Computed values

r²SCAN molecular dynamics gives the recoil ejection of S from the surface of reconstruction of clean monoclinic HfO<sub>2</sub>(001) in which S was then put in place of O at 11.4 per nm² (1.06 nm² slab at 0 K, S launched at 10.09 eV along the outward normal from 1.84 Å below the top atom, 6 bonds to substrate Hf, single run) a magnetisation integrated within the S's atomic spheres at t = 6.99 fs of 0.00 Bohr magnetons, a magnetisation integrated within the S's atomic spheres at t = 14.35 fs of 0.00 Bohr magnetons, a magnetisation integrated within the S's atomic spheres at t = 21.02 fs of 0.00 Bohr magnetons, a magnetisation integrated within the S's atomic spheres at t = 30.2 fs of 0.00 Bohr magnetons, a magnetisation integrated within the S's atomic spheres at t = 41.37 fs of 0.00 Bohr magnetons and a magnetisation integrated within the S's atomic spheres at t = 52.92 fs of 0.43 Bohr magnetons.